First-principles data

r2SCAN+rVV10 predicts that Zn/Ta co-substituted wurtzite AlN with cation-site fractions of 8.33% Zn and 4.17% Ta (cell and ions relaxed to zero stress, one Al42Zn4Ta2N48 SQS cell, single ferroelectric domain) (remark: not checked against measurements) has an elastic constant C11 of 377 GPa, an elastic constant C12 of 139 GPa, an elastic constant C13 of 114 GPa, an elastic constant C33 of 347 GPa and an elastic constant C44 of 111 GPa.
DFT-PBEsol gives vacancy-compensated Zn-doped Pca2₁ Hf0.5Zr0.5O2, Zn on 3.12% of cation sites and vacancies on 1.56% of O sites (one Zr16Hf15ZnO63 quasi-random supercell as a single-domain (001) film, equibiaxial strain of +2%, Voigt axes set with 1 on the long axis and 3 on the polarization vector counted from the fluorite structure) (remark: not checked against measurements) an elastic constant C11 of 248 GPa, an elastic constant C22 of 345 GPa, an elastic constant C33 of 339 GPa, an elastic constant C23 of 108 GPa, an elastic constant C13 of 77 GPa and an elastic constant C12 of 77 GPa.
DFT-PBEsol gives Be/Sn co-substituted wurtzite AlN with cation-site fractions of 25% Be and 25% Sn (cell and ions relaxed to zero stress, one Al24Be12Sn12N48 SQS cell, single ferroelectric domain) (remark: not checked against measurements) an elastic constant C11 of 304 GPa, an elastic constant C12 of 108 GPa, an elastic constant C13 of 103 GPa, an elastic constant C33 of 305 GPa and an elastic constant C44 of 90 GPa.
r2SCAN+rVV10 predicts that wurtzite GaN doped with 33.3% Gd on the cation sites ((0001) film, -1% biaxial strain, one Ga32Gd16N48 SQS, single-domain) (remark: not checked against measurements) has an elastic constant C11 of 226 GPa, an elastic constant C12 of 125 GPa, an elastic constant C13 of 121 GPa, an elastic constant C33 of 236 GPa and an elastic constant C44 of 50 GPa.
DFT-PBEsol predicts that wurtzite AlN with Mg on 12.5% of the cation sites and W on 4.17% of the cation sites (stress-free, one quasi-random Al40Mg6W2N48 cell, single domain) (remark: not checked against measurements) has an elastic constant C11 of 330 GPa, an elastic constant C12 of 130 GPa, an elastic constant C13 of 108 GPa, an elastic constant C33 of 266 GPa and an elastic constant C44 of 99 GPa.
DFT (r2SCAN) gives wurtzite AlN doped with 8.33% Gd on the cation sites ((0001) film, 0% biaxial strain, one Al44Gd4N48 SQS, single-domain) (remark: not checked against measurements) an elastic constant C11 of 353 GPa, an elastic constant C12 of 137 GPa, an elastic constant C13 of 112 GPa, an elastic constant C33 of 334 GPa and an elastic constant C44 of 107 GPa.
DFT-PBEsol gives wurtzite-structure AlN with an overall cation-site B fraction of 25% and the dopants filling adjacent cation layers along c in turn (Al36B12N48 periodic cell, no epitaxial constraint, relaxed lattice, free of domain walls) (remark: not checked against measurements) an elastic constant C11 of 330 GPa, an elastic constant C12 of 112 GPa, an elastic constant C13 of 114 GPa, an elastic constant C33 of 388 GPa and an elastic constant C44 of 103 GPa.
DFT (r2SCAN) gives wurtzite GaN with Zn on 25% of the cation sites and Ti on 25% of the cation sites (stress-free, one quasi-random Ga24Zn12Ti12N48 cell, single domain) (remark: not checked against measurements) an elastic constant C11 of 291 GPa, an elastic constant C12 of 133 GPa, an elastic constant C13 of 116 GPa, an elastic constant C33 of 289 GPa and an elastic constant C44 of 74 GPa.